Computed values

Within PBE, RuCo5 [#10] is found to have a cell volume per atom of 12 Å3/atom.
The (110) surface of thortveitite-type Mg2As2O7 [C2/m] (5.1 Å film) was studied in SevenNet-0 (machine-learned potential) (remark: doubtful: the cells may differ in a second way, such as a distortion that only some of them made, so their differences needn't come from the stated change), where its surface energy γ equals 0.6 J/m2.
Within MACE-MPA-0+D3(BJ) (machine-learned potential), a two-dimensional crystal of scandium(III) telluride [#166] (1 monolayer) is found to have an energy of cleavage of 0.4 J/m2.
ordered Ga0.5Sc0.5N [#160] was studied in PBEsol, where its formation energy from the elements equals -1.1 eV per atom.
A neutral carbon vacancy in Al2CS [#166] (supercell size: 28 atoms, reference: pure elements) was studied in MACE-MPA-0 (machine-learned potential), where its E_f equals 1.2 eV.
A neutral gallium vacancy (site 1 of 2) in Sc3Ga2AlN6 [#8] (36-site supercell) was studied in r2SCAN+rVV10, where its total spin magnetic moment of the cell equals 3 μB and its largest local magnetic moment (spin contribution) equals 0.563 μB.
Within PBE+D3(BJ), a two-dimensional crystal of niobium disulfide [#164] (number of layers: 2) is found to have an energy of cleavage of 0.6 J/m2.
Ti2Ni2GeSi [#31] was studied in MACE-MPA-0 (machine-learned potential), where its bulk modulus B equals 161 GPa.